Computed values

With PBEsol, we obtain for anatase TiO2 with 3 Si for Ti in 8 formula units (one quasi-random cell, stress-free, space group P2, the ideal anatase cell's axes a ≤ b, single domain at 0 K and fixed strain) (remark: the same calculation in r2SCAN+rVV10 missed its lab check) a minimum principal static relative permittivity of 21.0, an intermediate principal static dielectric constant of 24.5 and a static relative permittivity εr (maximum principal value) of 32.7.